DFT results

- gaseous SnH3(vinyl)⁻, doublet, anion of: trihydrido(vinyl)tin: ωB97X-D3(BJ) (remark: the ion is at best metastable) Sn partial atomic charge (Hirshfeld) -0.06 e, min. Hirshfeld charge, single terminal H on central Sn -0.21 e, Hirshfeld charge of the most positive terminal H attached to the central Sn -0.16 e, net Hirshfeld charge of the vinyl fragment -0.41 e, spin population (Hirshfeld) of the tin atom 0.53, min. Hirshfeld spin pop. per terminal H on central Sn 0.00